Computed values

1. glassy GeSe2, reaction Ge-Se + H2 → Ge-H + H-Se of one molecule with one Ge-Se bond, at one 2.36 Å bond picked as typical, with the attacked Ge bonded to 4 Se, and the leaving Se to 2 Ge at an angle of 102° to the bond, with the molecule beside it, before it reacts: r2SCAN+rVV10 (remark: a learned potential made the glass) net Bader charge of the germanium atom under attack 0.96 e, Bader charge on the leaving Se atom -0.47 e, atoms-in-molecules (AIM) net charge of the molecule's attacking hydrogen -0.03 e, Bader charge of the transferred hydrogen -0.01 e